Computed values

crystal, symmetry, theory, result
Tl2PuF6, "P42/mnm, No. 136", DFT-r2SCAN, size of the spin moment per plutonium atom with spin-orbit interaction included 3.35 μB; net spin moment μS from a spin-orbit calculation 3.84 μB per formula unit
Zr6RuSb2, P-62m, DFT-r2SCAN, atomic volume 22 Å3/atom